{"compound": "gas-phase reaction HfCl3(OMe) → HfCl3 + OMe", "method": "a collision-limit estimate on CCSD(T)//PBE0-D3(BJ)", "remark": "not checked against measurements", "log10 of an upper bound on the high-pressure rate constant in s⁻¹ at 200 °C": -39.4, "log10 of an upper bound on the high-pressure rate constant in s⁻¹ at 300 °C": -29.3, "log10 of an upper bound on the high-pressure rate constant in s⁻¹ at 400 °C": -22.2}
{"compound": "reaction CuI* + Si(CH3)3* → Cu* + SiI(CH3)3* on Cu(111)", "method": "rev-vdW-DF2", "remark": "this method missed its lab check; close to its periodic image, so may depend on the cell's size; the saddle is only one stage's, and another may be higher; DFT didn't follow the whole path", "reaction barrier referenced to the separately adsorbed reactants [eV]": 1.38}
{"compound": "gas-phase dissociative electron attachment e⁻ + ZnH(SMe) → Zn(SMe)⁻ + H", "method": "ωB97M-V//ωB97X-D3(BJ)", "remark": "not checked against measurements", "0 K thermochemical limit for the reaction [eV]": 1.67}
{"compound": "a-InGaZnO (In:Ga:Zn = 3:2:1)", "system": "In atom (bonded to 5 O; 2.49 Å from the defect) at interstitial H (charge -1; as H on metal; nearest metals Ga at 1.8 Å, In at 2.0 Å, Zn at 2.4 Å, In at 2.5 Å and Ga at 2.8 Å)", "method": "LAK on r²SCAN geometries", "remark": "such values missed their lab check, which had only other elements; a learned potential made the glass; usually not the lowest form at this charge; includes a lasting rearrangement of the glass", "¹¹⁵In quadrupolar coupling constant C_Q [MHz]": 144}
{"compound": "beta-Si3N4", "system": "phosphorus–hydrogen complex (P_Si–H_i), charge +1, spin 1/2, about C1 symmetry, nucleus: N with 3 Si at 1.73 to 1.74 Å, 2.41 Å from the atom with the most spin", "method": "r²SCAN on HSE06 geometries", "remark": "this charge is never the stable one", "¹⁴N quadrupole coupling constant e²qQ/h [MHz]": -2.21, "Voronoi spin population of the atom [electrons]": 0.050}
{"compound": "Langmuir–Hinshelwood step cyclo[CH(O)CH2CHCHCHCH](a) + O(a) → cyclo[CH(O)CHCHCHCHCH](a) + OH(a) over Rh(111)", "method": "optB88-vdW//rev-vdW-DF2", "remark": "not checked against measurements", "Δ_rE for separately adsorbed species [eV]": -0.18}
{"compound": "cubic InP", "space_group": "F-43m, cubic", "system": "indium-site niobium (Nb_In), neutral, 2 unpaired electrons, 1e20 defects/cm³, 300 K, relaxation-time approximation", "method": "HSE06 (partly with r²SCAN force constants) + T-matrix and Boltzmann transport", "remark": "the same calculation in r2SCAN missed its lab check; leaves out scattering by the defect's spin or reorientation; from a small supercell, whose images affect the defect strongly", "cut-off frequency below which phonon modes account for 50% of the lattice heat conduction [THz]": 1.4, "Λ_ph at 50% cumulative κ_ph [nm]": 580}
{"compound": "clean TiN(100) surface", "system": "surface Ti atom (bonded to 5 N, and to O of the adsorbate; 0.1 Å below the adsorbate-free surface's top heavy atom; one of 2 alike) beside reacted hexafluoroacetylacetone (enol) (split into C5H2F5O2 (on Ti) and F (on Ti)), coverage 0.86 per nm²", "method": "PBEsol ΔSCF on r²SCAN+rVV10 geometries", "remark": "its lab check passed, but had no case like this; its calibration, in a metal, may not carry over; other products may be lower", "binding energy of the Ti 2p3/2 photoemission line (zero at the Fermi level, calibrated using one measured line) [eV]": 454.90}
{"compound": "Si-I", "system": "substitutional tantalum atom (Ta_Si), charge +1, Ta relaxed off the site, no free-carrier scattering, 1e20 defects/cm³", "method": "HSE06 (partly with r²SCAN force constants) + T-matrix and Boltzmann transport", "remark": "the same calculation in r2SCAN missed its lab check on dopants that give free carriers; from a small supercell, whose images affect the defect strongly", "κ_lat at 300 K with boundary scattering (L = 20 nm) [W m⁻¹ K⁻¹]": 11.2, "κ_lat at 300 K with boundary scattering (L = 100 nm) [W m⁻¹ K⁻¹]": 18.3, "κ_lat at 300 K with boundary scattering (L = 1000 nm) [W m⁻¹ K⁻¹]": 24.6}
{"compound": "t-ZrO2", "system": "zirconium-site chromium (Cr_Zr)", "method": "r2SCAN meta-GGA", "unpaired-spin count for q = +2": 0.0, "unpaired-spin count for q = +1": 1, "unpaired-spin count for q = 0": 2, "unpaired-spin count for q = -1": 3, "unpaired-spin count for q = -2": 4}
{"compound": "amorphous In-Ga oxide (In:Ga = 1:2)", "system": "O atom (bonded to 1 In and 2 Ga; to 2 In and 2 Ga without the defect; 3.77 Å from the defect) at an O vacancy holding two H (charge +2; as one H on metal and a hydroxyl; the missing O was bonded to 1 In and 2 Ga; nearest metals Ga at 1.8 Å, In at 2.1 Å, Ga at 2.2 Å, In at 3.3 Å and Ga at 3.6 Å)", "method": "r2SCAN meta-GGA", "remark": "such values missed their lab check; a learned potential made the glass; the structure isn't a minimum in HSE06", "¹⁷O quadrupole coupling constant (C_Q) [MHz]": 4.32, "electric field gradient asymmetry parameter": 0.46}
{"compound": "amorphous SiO2 with 4.1 OH per nm²", "system": "Hf atom (in C7H11HfN; bonded to N and 5 C, and to 2 O of the surface) of the adsorbed product of the step O-H* + O-Hf(C5H5)(NMe2)2* → (O)2Hf(C5H5)(NMe2)* + HNMe2 (earlier: HfCp(NMe2)3 binds at O-H and loses NMe2 as HNMe2), coverage 0.69 per nm²", "method": "r²SCAN on r²SCAN+rVV10 geometries", "remark": "one small patch, and a learned potential made the glass; the surface is metastable, as it has a lower form; the product may have lower forms", "ground-state q_Bader(Hf) [e]": 2.42, "final-state Bader charge of Hf, including the core-hole charge [e]": 2.42, "adsorbate's uptake of Bader electrons in response to core ionisation (overstates the charge transfer)": 0.35}